Task: estimate the rSCAN result for MoSeTe (space group P-6m2).
Answer: hole mass (harmonic mean over directions) 1.004 m_e